## low-density a-InGaZnO₄ (ρ = 4.75 g/cm³), In atom (with a share of the trapped electrons; neighbours O at 2.13 and 2.42 Å; nearest metal Zn at 3.34 Å; 2.55 Å from the defect) at interstitial H (charge -1; as a hydroxyl; nearest metals Zn at 2.4 Å, In at 2.6 Å, In at 2.6 Å, In at 2.9 Å and Zn at 3.2 Å)
r2SCAN results
remark: not checked against measurements; a learned potential made the glass; it may ionize in a larger cell; metals trap two of the electrons, and in HSE06 such forms are almost never as stable as charge +1; without the cell's charged background, about 0.2 eV higher per unit of positive charge; with the core hole its sign may differ
initial-state In 1s binding-energy shift (relative to its element's mean in the defect-free film): -0.28 eV
initial-state In 1s binding-energy shift (relative to the same atom without the defect): -0.14 eV